{"formula": "IrCu", "sg": "P-6m2, no. 187", "xc": "PET-MAD-S 1.6 (machine-learned potential)", "formation energy from the elements [eV/atom]": 0.1}
{"formula": "BaAlGeH", "sg": "P3m1", "case": "-2% biaxial strain in the (0001) plane", "xc": "BLYP", "elastic strain energy [meV/atom]": 6.987, "average in-plane normal stress (+ tensile, − compressive) [GPa]": -2.469}